compound; space group; functional; maximum polar LO phonon wavenumber [1/cm]
CaMo2O4; Pnma; r2SCAN+U and HSE06; 712
As2Te2S; R-3m; r2SCAN and r2SCAN+rVV10; 256
bridgmanite (magnesium metasilicate); -; r2SCAN; 945
KPrO2; R-3m; r2SCAN; 496
LiCuO2; C2/m; r2SCAN; 727
plumboselite (Pb3O2(SeO3)); Cmc21; r2SCAN and r2SCAN+rVV10; 795
Ag2Cu2TeO6; C2/m; r2SCAN and HSE06; 660
Na3GaB4O9; P21/m; r2SCAN; 1454
chromium(III) tetraphosphate (Cr2P4O13); P21/c; r2SCAN+U and HSE06; 1350
DyTaO4; C2/c; r2SCAN; 834
Bi6TiV2O16; C2; r2SCAN; 939
ScMoO4; Pbcn; r2SCAN+U and HSE06; 815
Ba5Re3O15Cl; P63cm; r2SCAN; 942
cesium monoantimonide (CsSb); P212121; r2SCAN and r2SCAN+rVV10; 154
RbSbBrF3; P-1; r2SCAN; 562
ordered Sr0.75Ca0.25O; Pm-3m; r2SCAN; 494